A surface W atom (bonded to 10 W, and to Ru of the adsorbate; level with the adsorbate-free surface's top heavy atom; one of 2 alike) beside intact adsorbed RuCp2 on pristine W(110) (coverage 0.88 per nm²) was studied in r²SCAN on r²SCAN+rVV10 geometries (remark: partly dissociated, with a bond stretched by over 18%), where its Bader charge of W (ground state) equals 0.12 e, its Bader charge of W (with the core hole, counting its charge) equals -0.49 e and its range of the initial-state W 4f7/2 shifts over the like atoms (highest less lowest) equals 0.15 eV.

Within r²SCAN on r²SCAN+rVV10 geometries, a W atom (bonded to 5 Cl, and to 3 Cu of the surface) of intact adsorbed WCl5 on pristine Cu(111) (coverage 1.14 per nm²) (remark: may be in another magnetic state) is found to have a Bader charge of W (ground state) of 1.73 e, a Bader charge of W (with the core hole, counting its charge) of 1.35 e, a local spin moment of W (ground state) of 0.10 μB, a local spin moment of W (with the core hole) of 1.91 μB and an adsorbate's gain of Bader electrons with the core hole (which overstates the charge transfer) of 1.16.